## cubic double perovskite Ba2NbO6Y (111), terminated by a half-occupied layer of Y over BaO3
r2SCAN results
unoccupied surface-state depth (Ec − Ess): 1.46 eV
tensile surface stress τ averaged over in-plane directions: 0.3 N/m